Calculated properties

At the rev-vdW-DF2 level, HI adsorbed on Mo(110) already carrying 8.9 Cl adatoms per square nanometre (slab area 1.12 × 10⁻¹⁴ cm² per cell) (remark: this method missed its lab check on clean surfaces; an adsorbed state may be short-lived; it binds differently on the clean surface) shows a change in adsorption energy relative to the clean surface (positive = weaker binding) of 0.71 eV.
At the RPBE//rev-vdW-DF2 level, COOH adsorbed on the (0001) face of ruthenium already covered with 1.3 cyclopentadienyl ligands per square nanometer (slab area 1.59 × 10⁻¹⁴ cm² per cell) (remark: the same calculation in rev-vdW-DF2 missed its lab check on clean surfaces; the clean surface's cell may differ in width) shows a change in adsorption energy relative to the clean surface (positive = weaker binding) of 0.09 eV.